DFT results

| crystal | symmetry | case | functional | remark | result |
|---|---|---|---|---|---|
| ZrCaN2O8 | P-3, #147 | - | GGA-PBEsol | doubtful: two programs disagree under PBEsol | me* 4.18 m0 |
| CdSnMg2Te4 | I-4 | - | r²SCAN | - | median optical excitation energy 4.321 eV |
| beryllium cadmium mercury selenide BeCdHgSe3 | P3m1, #156 | - | r²SCAN | - | hole eff. mass (directional harmonic avg.) 0.218 m0; modulus of rigidity (Hill average) 16.79 GPa; Hill Young's modulus EH 45.76 GPa; elastic constant C11 71.15 GPa; elastic constant C12 42.56 GPa |
| lead hafnium oxide Pb4Hf3O10 | I4/mmm, #139 | - | HSE | - | calculated minimum vertical band gap 3.163 eV |
| Fe-Pt-Ni compound FePtNi2 | P4/mmm, #123 | - | PET-OMat-S (machine-learned potential) | without LO-TO splitting | ω_max(Γ) 238 cm^-1 |
| Ni3GeS4 | Fmm2 | - | r²SCAN | - | N(E) within ~0.4 eV of EF 0.773 states/eV per atom |
| ordered Ge0.5Si0.5O2 | P-42_1m, #113 | -0.8% biaxial strain in the (100) plane | GGA-PBEsol | - | εs 12.3 |
| CuCa3N2O | P4/mmm, #123 | +2% uniaxial strain along [001] | r²SCAN+D3(BJ) | - | V/N 14.8 A^3/atom |
| NbHfPbBaO6 | P4/nmm, #129 | - | vdW-DF-cx | doubtful: the average over energy may be far from the value at the Fermi level itself, and can even change the other way | N(E) within ~0.4 eV of EF 0.323 states/eV per atom |
| Ru-Co-Pt-Ni compound Ru5Co3PtNi | P4mm, #99 | on the lattice of Fe5Co3PtNi | GGA-PBEsol | - | mean nearest-neighbour distance 2.449 Å; avg. 1NN shell distance (Ru site) 2.578 Å |
| lithium lutetium palladium germanide LiLuPdGe | F-43m, #216 | - | GGA-PBEsol | - | V/N 16.1 A^3/atom |
| BeCd7S6Se2 | P3m1, #156 | +2% biaxial strain in the (11-20) plane, other dimensions held | HSE | doubtful: two programs disagree under PBEsol | ΔE vs. the undeformed cell 7.247 meV atom⁻¹ |
| NiBa2O3F | P4/nmm, #129 | - | GGA-PBEsol | - | elastic constant C13 61.62 GPa; elastic constant C33 137.2 GPa; elastic constant C44 33.42 GPa; highest spin magnetic moment among all atomic sites 0.622 μ_B; polycrystalline Poisson's ratio ν (Hill average) 0.307; longitudinal wave speed cL in a polycrystal 4.920 km/s |
| Hf-Pt-Mn compound HfPtMn | I4mm, #107 | - | GGA-PBEsol | - | ΔEf -0.48 eV/atom |
| Ba-Mg-Ag-Sn compound Ba4MgAgSn4 | Cm, #8 | - | r²SCAN | - | minimum distance from Ba to its nearest neighbors 3.535 Å; maximum distance from Ba to its first-shell neighbors 4.728 Å |
| Ba-Cu-Bi compound BaCu2Bi4 | Cmmm, #65 | on the lattice of BaAu2Bi4 | optB88-vdW | doubtful | N(E) within ~0.2 eV of EF 0.483 states/eV per atom |